First-principles data

formula, case, theory, remark, result
interstitial B at the coincidence interface of Al-terminated θ-CuAl2(001) with Ti(0001), "one solute atom per 1.08 nm², matched at 3:15 surface cells, rotated by 15°, Ti strained by 0.1% and -3.6%", RPBE, "not checked against measurements; an idealized interface, with no sites tried inside the Ti; the partner has distorted; may depend strongly on the coverage; the interface was relaxed in a higher electronic state", interstitial segregation energy from bulk CuAl2 at the lowest-energy segregation site (negative if exothermic) -2.07 eV
"interstitial F in the coincidence interface of θ-CuAl2(001), terminated by Al, with WC-type TaN(0001), terminated by N", "most stable interstitial site that displaces no host atom, one solute atom per 1.08 nm², matched at 3:15 surface cells, rotated by 15°, TaN strained by 0.1% and -3.7%", r2SCAN, "not checked against measurements; an idealized interface, with no sites tried inside the TaN; it's nearly two separate defects in one place", "segregation energy, E_seg, with the solute at an interstitial site in bulk CuAl2 as reference (negative for attraction) -0.94 eV"